DFT results

PBE+rVV10L run on AlTaO4 in Pc (remark: doubtful: it includes the strain energy of another functional's geometry) finished: total energy with respect to the Pnc2 structure = -0.440 meV atom⁻¹